Task: estimate the transition-state theory on HSE06-D3(BJ)//r2SCAN+rVV10 result for the reaction SiH2Cl2(g) → SiH2Cl* + Cl* (dissociative adsorption) at two top atoms that face each other across a trough (bare Si and bare Si) on otherwise H-saturated Si(110) (1.25 nm² cell) (remark: r2SCAN+rVV10 missed its lab check on barriers; a lower path may exist).
Answer: log10[k(800 °C)/s⁻¹], starting from the adsorbed state 10.0 and log10[k(1000 °C)/s⁻¹], starting from the adsorbed state 10.3

Q: What does transition-state theory on ωB97M-V//r2SCAN+rVV10 with a CCSD(T) cluster correction give for the reaction O-H* + O-SiF3* → (O)2SiF2* + HF (later ligand exchange; following O-H* + SiF4 → O-SiF3* + HF; the grafted Si is bonded to one O of the surface) on amorphous SiO2 surface with an OH density of 4.1 nm⁻² (1.45 nm² cell) (remark: r2SCAN+rVV10 missed its lab check on barriers; a higher saddle may lie on the way; one patch of a glass that a learned potential made)?
A: The log10 of the rate constant in s⁻¹ at 100 °C is -2.8, the log10 of the rate constant in s⁻¹ at 200 °C is 0.0, the log10 of the rate constant in s⁻¹ at 300 °C is 1.9 and the log10 of the rate constant in s⁻¹ at 400 °C is 3.2.